amorphous In-Zn oxide (In:Zn = 2:1), O atom (of a hydroxyl; neighbours Zn at 1.90 Å (which has 4 O), Zn at 2.18 Å (5 O), Zn at 2.30 Å (5 O); H at 0.972 Å; 0.97 Å from the defect) at interstitial H (charge -1; as a hydroxyl; nearest metals Zn at 2.4 Å, Zn at 2.7 Å, Zn at 2.7 Å, In at 2.8 Å and In at 2.9 Å) | HSE06 ΔSCF on r2SCAN geometries (remark: a learned potential made the glass; it may ionize in a larger cell; metals trap two of the electrons, and in HSE06 such forms are almost never as stable as charge +1; includes a lasting rearrangement of the glass; without the cell's charged background, about 0.2 eV higher per unit of positive charge) | O 1s chemical shift in binding energy, referenced to the average of all O sites in the defect-free film 1.01 eV
a-HfO₂ on a-InGa₃Zn₂O₈, O atom (bonded to 1 H at 0.97 Å, 1 Ga at 1.91 Å and 1 Zn at 1.92 Å; bonded to the added H; 1.5 Å into the amorphous InGa3Zn2O8 from the interface) at Al on Ga's site with added H (charge +1; 1.4 Å into the amorphous InGa3Zn2O8 from the interface) in a stack | r2SCAN ΔSCF on HSE06 geometries (remark: atoms' shifts narrowly missed their lab check; one small model of the interface) | ΔEB(O 1s) relative to the same atom in the defect-free system 2.15 eV
HfSiO4 (space group I41/amd), P on Si's site next to P on Si's site, charge 0, atom: O with 1 P at 1.55 Å and 2 Hf at 2.22 to 2.34 Å, 1.5 Å from the defect | PBEsol ΔSCF on r2SCAN geometries (remark: such values missed their lab check) | ΔEB(O 1s) relative to the perfect crystal 1.12 eV
TaN(100) (cubic, clean, distorted), O atom (bonded to N, and to Ta of the surface) of intact adsorbed NO, adsorbed at an areal density of 0.65/nm² | PBEsol ΔSCF on r2SCAN+rVV10 geometries (remark: not checked against measurements; the thin slab distorts; the surface is metastable, as it has a lower form; the slab is probably too thin, so it may be 0.4 eV off; a bond of the surface opens) | work-function-corrected O 1s binding energy shift vs. O with 2 bonded H neighbours in H₂O vapour (Φ of the adsorbate-free surface added) -4.41 eV
a-InGaZnO (In:Ga:Zn = 2:1:3), O atom (neighbours Zn at 2.00 Å (which has 4 O), In at 2.12 Å (5 O), In at 2.20 Å (4 O), Zn at 2.27 Å (5 O); 2.88 Å from the defect) at an O vacancy (charge 0; the missing O was bonded to 3 In and 1 Zn; nearest metals Zn at 1.9 Å, In at 1.9 Å, In at 2.1 Å, In at 2.3 Å and Ga at 3.3 Å) | LAK ΔSCF on r2SCAN geometries (remark: not checked against measurements; a learned potential made the glass) | O 1s chemical shift in binding energy, referenced to the average of all O sites in the defect-free film -0.76 eV
SiO2 on the polar faces of GaN, O atom (bonded to 1 Si at 1.59 Å and 1 Ga at 1.79 Å with an angle of 129°; 3.7 Å from the defect's centre; 0.9 Å into the amorphous SiO2 from the interface at the Ga face (0001) of GaN) at an N vacancy with added F (charge 0; 0.2 Å into the GaN from the interface at the Ga face (0001) of GaN) in a stack | PBEsol ΔSCF on HSE06 geometries (remark: atoms' shifts narrowly missed their lab check; one small model of the interface) | ΔEB(O 1s) relative to the same atom in the defect-free system -0.76 eV | initial-state part of the defect-induced O 1s BE shift (same atom, with vs. without the defect) -1.14 eV | ΔEB^final(O 1s), screening term only, vs. the same atom without the defect 0.38 eV
amorphous ternary oxide containing indium and zinc in a mole ratio of 5 to 1, O atom (neighbours Zn at 2.00 Å (which has 4 O), In at 2.11 Å (5 O), In at 2.19 Å (6 O), In at 2.41 Å (5 O); 3.24 Å from the defect) at an O vacancy (charge 0; the missing O was bonded to 3 In; nearest metals In at 1.7 Å, In at 1.8 Å, In at 2.1 Å, In at 3.5 Å and In at 3.8 Å) | LAK ΔSCF on r2SCAN geometries (remark: not checked against measurements; a learned potential made the glass; it may ionize in a larger cell) | O 1s chemical shift in binding energy, referenced to the average of all O sites in the defect-free film 0.03 eV
amorphous ternary oxide containing indium and zinc in a mole ratio of 1 to 3, O atom (neighbours Zn at 1.92 Å (which has 4 O), Zn at 1.94 Å (5 O), In at 2.12 Å (5 O), In at 2.23 Å (6 O)), defect-free, melt-quenched sample 7 | LAK ΔSCF on r2SCAN geometries (remark: not checked against measurements; a learned potential made the glass) | O 1s chemical shift in binding energy, referenced to the average of all O sites in the defect-free film 0.17 eV